PBEsol run on La3GaO6 (space group No. 36), at a pressure of 12 GPa (remark: without LO-TO splitting) finished: highest Γ-point phonon frequency = 667 1/cm
Stillinger-Weber (force field) run on ordered CdSe0.125Te0.875 (space group No. 115) (remark: without LO-TO splitting) finished: highest Γ-point phonon frequency = 226 1/cm
r2SCAN+rVV10 run on ZrPt2S2Te4 (space group No. 156), +1.5% (0001) biaxial strain (remark: without LO-TO splitting) finished: highest Γ-point phonon frequency = 290 1/cm
HSE06 run on Mg3Rh2Cu (space group No. 65) (remark: without LO-TO splitting) finished: highest Γ-point phonon frequency = 332 1/cm